Calculated properties

a-InGaZnO$_4$ at a low density of 5.53 g/cm³, O atom (bonded to 1 In, 1 Ga and 1 Zn; 3.17 Å from the defect) at an O vacancy (charge 0; the missing O was bonded to 1 In, 1 Ga and 1 Zn; nearest metals Zn at 1.4 Å, Ga at 1.7 Å, In at 1.9 Å, Zn at 2.8 Å and Zn at 3.4 Å) by HSE06 on r²SCAN geometries (remark: such values missed their lab check; a learned potential made the glass) → nuclear quadrupole coupling constant C_Q of ¹⁷O 6.31 MHz